Simulation summary

| crystal | space group | system | method | remark | result |
|---|---|---|---|---|---|
| KLiYF5 | P21/c | self-trapped hole | r²SCAN | - | self-trapping energy 2.01 eV; level position above the VBM 4.71 eV; lattice deformation energy 2.70 eV |
| calcite-type MgCO₃ | - | self-trapped hole (STH) | r²SCAN | - | self-trapping energy 0.87 eV; level position above the VBM 2.18 eV; lattice deformation energy 1.31 eV; activation energy for hopping 0.26 eV |
| bridgmanite (MgSiO3) | Pnma | self-trapped electron | r²SCAN | - | self-trapping energy 0.03 eV; energy level below the conduction band minimum 2.73 eV; lattice deformation energy 2.70 eV |
| yttrium molybdenum oxide Y₂Mo₃O₁₂ | P-42₁m | self-trapped hole (STH) | r²SCAN | - | self-trapping energy 0.69 eV; level position above the VBM 1.63 eV; lattice deformation energy 0.94 eV; activation energy for hopping 0.05 eV |
| bismuth iridium selenide BiIrSe | P2₁3 | electron self-trapping | r²SCAN | no self-trapped carrier was found | self-trapping energy 0.00 eV |
| L-Mg₂NF | - | self-trapped hole (STH) | r²SCAN | - | self-trapping energy 0.33 eV; level position above the VBM 1.25 eV; lattice deformation energy 0.92 eV; activation energy for hopping 0.04 eV |
| α-TiNI | Pmmn | self-trapped electron | r2SCAN+rVV10 | no self-trapped carrier was found | self-trapping energy 0.00 eV |
| Ga₄SnSb₂Se | I-42m | electron self-trapping | r2SCAN+rVV10 | no self-trapped carrier was found | self-trapping energy 0.00 eV |
| rosiaite-type CaSb₂O₆ | - | self-trapped hole (STH) | r²SCAN | - | self-trapping energy 0.76 eV; level position above the VBM 1.98 eV; lattice deformation energy 1.22 eV; activation energy for hopping 0.21 eV |
| ordered Mg₀.₅Cd₀.₂₅Zn₀.₂₅Se | I-42m | electron self-trapping | r2SCAN+rVV10 | no self-trapped carrier was found | self-trapping energy 0.00 eV |
| lutetium tungsten oxide Lu₂WO₆ | P2/c | electron self-trapping | r²SCAN | - | self-trapping energy 0.65 eV; energy level below the conduction band minimum 1.56 eV; lattice deformation energy 0.91 eV; activation energy for hopping 0.28 eV |
| Te2Se | P63mc | self-trapped hole | r2SCAN+rVV10 | no self-trapped carrier was found | self-trapping energy 0.00 eV |